With LAK on r2SCAN geometries, we obtain for an O atom (bonded to 2 In and 2 Zn at 2.00 to 2.16 Å) in amorphous In-Zn-O with In:Zn = 1:3 (non-defective cell, melt-quench realization 3) (remark: such values missed their lab check; a learned potential made the glass) a quadrupole coupling C_Q of ¹⁷O of 2.41 MHz.